Simulation summary

[LDA (VWN)] Rh2Pt5 in C2/m, +2% uniaxial strain along [100]: density of states within about 0.2 eV of the Fermi level = 1.871 states/eV per atom
[r²SCAN] Co7W in Fm-3m, (001) in-plane biaxial strain of +2%: density of states within about 0.2 eV of the Fermi level = 0.886 states/eV per atom, spin polarisation near the Fermi level = -41.87 %, largest spin moment on one atom = 2.121 μB, orbital moment of the most magnetic element = 0.061 μB, energy relative to the unstrained cell = 4.142 meV/atom, mean in-plane stress, positive in tension = 2.861 GPa
[r²SCAN] Cs2I6NaV in P-3m1, under +4.5% shear between [1-100] and [0001] (remark: doubtful: the run may have ended in a false, metastable or unconverged electronic or spin state): density of states within about 0.2 eV of the Fermi level = 0.546 states/eV per atom, spin polarisation near the Fermi level = 99.96 %
[optB88-vdW] FeSbZr in P63mc: density of states within about 0.2 eV of the Fermi level = 0.727 states/eV per atom, spin polarisation near the Fermi level = -87.62 %, largest spin moment on one atom = 1.118 μB
[rev-vdW-DF2] BaBiF6 in C2/m (remark: doubtful: it relaxed to a cell whose proportions differ from the given one's by over 8%): density of states within about 0.2 eV of the Fermi level = 0.448 states/eV per atom
[TM] Heusler Co2MnSi in Fm-3m, (001) in-plane biaxial strain of +2.4%: density of states within about 0.2 eV of the Fermi level = 0.321 states/eV per atom, mean Fermi velocity = 4.893 10⁵ m/s, spin polarisation near the Fermi level = 99.97 %, largest spin moment on one atom = 2.991 μB, energy relative to the unstrained cell = 13.31 meV/atom, mean in-plane stress, positive in tension = 8.082 GPa; vs experimental value: unstrained Co2MnSi (Heusler, Fm-3m): ordered moment 3.57 μB (for Mn)
[DFT-LDA] IrO4W in Cmmm, +1% (100) biaxial strain, out-of-plane dimension fixed: density of states within about 0.2 eV of the Fermi level = 0.285 states/eV per atom, energy relative to the unstrained cell = 5.197 meV/atom, mean in-plane stress, positive in tension = 7.458 GPa
[LDA (VWN)] LaPtGa2 in Cmmm, -4.5% biaxial strain in the (010) plane: density of states within about 0.2 eV of the Fermi level = 0.581 states/eV per atom